First-principles data

Crystal & Symmetry & System & Functional & Remark & Result \\
\hline
Cu2SiSe3 & Imm2 & at p = 2 GPa & PBEsol & without LO-TO splitting & highest zone-center phonon frequency 427 cm-1 \\
TiMo4 & R-3m & constrained to the CrMo4 lattice & PBEsol+SOC & - & computed band gap 0.00 eV \\
AuInTe2 & P1 & -1.6% biaxial strain parallel to (001) & HSE06 & - & computed smallest direct gap 1.824 eV; energy relative to the unstrained cell 2.842 meV/atom; mean in-plane stress, positive in tension -0.889 GPa \\
Y10BC & C2/m & - & HSE06 & - & volume 29.3 Å³/atom \\